SmNdK2S4 [P2/m] | r2SCAN+rVV10 shifted to the HSE06 gap (remark: 4f levels left out) | E_onset (direct absorption, α = 1/μm): 3.62 eV | computed excess of the optical onset over the energy gap: 0.50 eV | E_onset (direct absorption, α = 10/μm): 3.73 eV | direct contribution to the absorption coefficient at 589 nm: 0.00 per μm | theoretical maximum power conversion efficiency of a 0.5 μm thick solar cell from direct absorption: 0.8 %